Q: What does r2SCAN (on a learned potential's structures, which DFT didn't relax again where its forces were small, with any size correction from that potential's own relaxations) give for AlPrO3 (space group R-3c, #167)?
A: The migration barrier for interstitial Cu is 1.20 eV.